At the HSE06 level, AgTeO4 (space group P2/m, no. 10) shows a calculated minimum direct band gap of 1.92 eV and a calculated fundamental gap including spin–orbit effects of 1.87 eV.
According to r2SCAN, Ni4Sb3Se5 (space group R3) has a calculated fundamental gap including spin–orbit effects of 0.00 eV.